Computed values

Formula & Case & Theory & Remark & Stable charge with the Fermi level at the VBM of Si0.75Ge0.25 [e] & Stable charge with the Fermi level at the CBM of Si0.75Ge0.25 [e] \\
\hline
near-interface V_O–H complex for SiO2 on Si0.75Ge0.25(001) pseudomorphically strained to Si & 5.6 Å deep in a-SiO2, measured from interface 1 & HSE06 & one site in one model; shallow levels aren't counted & 1 & 0.00 \\